DFT results

KHI2 (C2/c, no. 15) / r2SCAN / volume 40 Å³ per atom
Ba2SrZn2 (P-3m1, no. 164) / r2SCAN / volume 38 Å³ per atom